Simulation summary

ZrAuGa2 (space group P4/mmm) was studied in GGA-PBEsol, where its N(E) within ~0.2 eV of E_F equals 0.356 states/eV per atom, its ⟨v_F⟩ equals 6.455 10⁵ m/s, its G_H equals 55.47 GPa, its E_Hill equals 145.7 GPa, its single-crystal elastic constant C11 equals 189.3 GPa and its single-crystal elastic constant C12 equals 113.2 GPa.